compound, space group, case, method, electron work function [eV]
Ba2Mg3In5, P-4m2, "(001) surface, ending in half a plane of Ba over In", r2SCAN, 2.4
GdPtP, P6̄m2, "(101̄1) face, P termination above Gd", r2SCAN, 3.9